{"formula": "CdCu5As2S6Se2", "sg": "P1", "case": "close pair", "xc": "DFT-HSE06", "density of states within about 0.4 eV of the Fermi level [states/eV per atom]": 0.179}
{"formula": "Rh4Co", "sg": "R-3m", "xc": "PBEsol+DMFT", "calculated band gap [eV]": 0.00}
{"formula": "(010) Ba3Al4 surface", "sg": "Immm", "case": "film thickness 12.7 Å", "xc": "HISS", "calculated band gap [eV]": 0.00}
{"formula": "CaMgAuIn", "case": "(110) film, about 12 Å thick (on the ordered crystal's own axes), with Al for the outermost In", "xc": "HSE12s", "work function [eV]": 3.84}
{"formula": "SnPbSi8Ge8C2", "sg": "P1", "xc": "DFT-PBEsol", "energy of mixing from SnSi4Ge4C and PbSi4Ge4C in the Cm structure [meV/atom]": 0.727}
{"formula": "Y2Pd9Te", "sg": "P4/mmm", "case": "point defect Sc_Y, 1/4 substitution", "xc": "DFT-r2SCAN", "substitution energy [eV]": 0.03}
{"formula": "Mg2LaPt2", "sg": "I4/mmm", "xc": "DFT (LDA)", "density of states within about 0.2 eV of the Fermi level [states/eV per atom]": 0.448}
{"formula": "Mg2Pd9In", "sg": "P4/mmm", "case": "point defect Sn_In, 1/4 substitution", "xc": "r2SCAN+D3(BJ)", "density of states within about 0.4 eV of the Fermi level [states/eV per atom]": 0.780}
{"formula": "(010) YPtAg surface", "sg": "Cmcm", "case": "film thickness 19.0 Å", "xc": "BEEF-vdW", "remark": "doubtful: it includes the strain energy of another functional's geometry", "surface energy [J/m²]": 1.51}
{"formula": "LaYGa2Al2", "sg": "P-3m1", "case": "point defect Va_La⁰, vs. pure elements, 24 atoms/cell", "xc": "DFT-HSE06", "remark": "doubtful: it includes the strain energy of another functional's geometry", "formation energy [eV]": 4.64}
{"formula": "Zr4RuRh", "sg": "P4/mmm", "xc": "DFT-r2SCAN", "volume [Å³ per atom]": 19.1}
{"formula": "MoIr4Rh2Ga", "sg": "P4/mmm", "xc": "DFT-HSE06", "formation energy [eV per atom]": -0.40}
{"formula": "PbSn3Te4", "sg": "Cmmm", "xc": "optB86b-vdW", "calculated gap between filled and empty levels [eV]": 0.065}
{"formula": "MnPd7", "sg": "Fm-3m", "case": "point defect Va_Pd⁰ (next to 12 Pd), supercell size: 32 atoms", "xc": "DFT-r2SCAN", "remark": "not the ground state; doubtful", "net spin moment of the cell [μB]": 26.83}
{"formula": "IrNiCu2Al4", "sg": "Cmm2", "case": "point defect Cu_Al⁰ (site 2 of 3), vs. pure elements, 32 atoms/cell", "xc": "DFT (LDA)", "remark": "doubtful: it includes the strain energy of another functional's geometry", "formation energy [eV]": 0.38}
{"formula": "Ra2TeH2", "case": "(101) film, roughly 8 angstroms thick, using the ordered phase's crystallographic axes, outermost hydrogen atoms replaced by chlorine", "xc": "DFT-PBEsol", "ionization energy [eV]": 3.57}
{"formula": "TaNb3Ru4", "sg": "P4/mmm", "xc": "HSE12s", "calculated band gap [eV]": 0.00}
{"formula": "(110) Ti4Co5Ag surface", "sg": "P4/mmm", "case": "film thickness 8.4 Å", "xc": "DFT-PBEsol", "surface energy [J/m²]": 2.04}
{"formula": "Pt5S4Se6", "sg": "P-3m1", "case": "neutral S interstitial, 45-atom cell", "xc": "rVV10", "density of states within about 0.4 eV of the Fermi level [states/eV per atom]": 0.246}
{"formula": "(010) LiSeAsS surface", "sg": "Cm", "case": "film thickness 13.2 Å", "xc": "DFT-HSE06", "calculated smallest direct gap [eV]": 1.053}
{"formula": "Fe3Pt4Ni2", "sg": "C2/m", "case": "(100) surface, 11.8 Å film", "xc": "DFT-r2SCAN", "mean distance to the nearest neighbour [Å]": 2.541, "distance between the film's outermost nuclei [Å]": 10.41, "shortest distance between two atoms [Å]": 2.427}
{"formula": "Mg2Pd3Sn2", "sg": "R3m", "case": "point defect Cd_Pd (site 2 of 3), 1/12 substitution", "xc": "DFT-r2SCAN", "density of states within about 0.4 eV of the Fermi level [states/eV per atom]": 0.362}
{"formula": "Nb2Ga", "sg": "I4/mmm", "xc": "N12", "volume [Å³ per atom]": 16.9}
{"formula": "CaPd2PAs", "sg": "I4mm", "case": "point defect Bi_As, 1/9 substitution", "xc": "DFT-PBEsol", "substitution energy [eV]": 1.12}